DFT results

| Formula | Symmetry | Case | Method | Remark | Result |
|---|---|---|---|---|---|
| orthorhombic titanium tin oxide (TiSnO₄) | Cmmm | - | HSE | - | theoretical least direct gap 3.47 eV; theoretical band gap with spin-orbit coupling 3.47 eV; density 5.72 g/cm³; energy above competing phases 34 meV/atom |
| wurtzite GaP | P63mc | - | strained cells' levels (r2SCAN, without spin-orbit coupling) | - | holes' deformation potential 2.8 eV |
| monoclinic neodymium nickel manganese oxide (Nd₂NiMnO₆) | P2₁/c | double counting: following, bands: r2scan, kelvin: 600, wavelength: 633 | r2SCAN+DMFT at 600 K with no U on the anions | 4f levels left out | gap of the paramagnet in DMFT's optics 2.3 eV; reflectance at 633 nm by DMFT 18 %; absorption coefficient at 633 nm by DMFT 0.0 per μm; photon energy at which an insulator's absorption reaches 5 per μm by DMFT 2.6 eV; solar absorptance of a 200 nm film by DMFT 16 % |
| triclinic Li₃Bi₅(PO₄)₆ | P1 | - | HSE | - | theoretical least direct gap 5.72 eV |
| orthorhombic barium indium niobium oxide (Ba₄InNbO₈) | Cmmm | - | HSE | - | highest vibration at Γ, without the longitudinal shift, in HSE06 784 cm⁻¹; strength of the strongest infrared line in HSE06 2985 km/mol per formula unit; strength per volume of all the infrared lines in HSE06 59.51 km/mol per Å³; share of the strongest infrared line in the strength of all, in HSE06 22 %; frequency of the strongest infrared line in HSE06 340 cm⁻¹ |
| Hf3Ge2 | P4/mbm | - | r²SCAN | - | volume 19 Å³/atom |
| In3AsS6 | P-1 | (001) surface | r2SCAN+rVV10 | - | surface energy 0.3 J/m2 |
| monoclinic tin tungsten oxide (SnW₂O₈) | C2/c | - | r2SCAN+rVV10 | - | formation energy -2.1 eV/atom |